Calculated properties

crystal, space group, case, theory, remark, net spin on the atom (in its Voronoi cell) [electrons]
monoclinic ZrO2, -, "nearest-neighbor Hf_{Zr}–O_{i} pair, charge +1, spin 1/2, about C1 symmetry, nucleus: Hf with 8 O at 2.04 to 2.81 Å, part of the defect, 2.81 Å from the atom with the most spin", PBEsol on HSE06 geometries, this charge is never the stable one, 0.002
baddeleyite-type HfO2, -, "Te_{O}, charge +1, spin 1/2, on the O site with 3 Hf at a mean 2.08 Å, about C1 symmetry, nucleus: Hf with 6 O at 2.02 to 2.26 Å and 1 Te at 2.93 Å, 2.93 Å from the atom with the most spin", DD-PBE0 on HSE06 geometries, this charge is never the stable one, 0.024
4H-SiC, P63mc, "Be on C's site, 4H polytype, charge -1, spin 1/2, on the quasi-cubic site of C, about Cs symmetry, nucleus: Si with 4 C at 1.89 to 1.91 Å, 3.15 Å from the atom with the most spin", PBEsol on HSE06 geometries, -, 0.005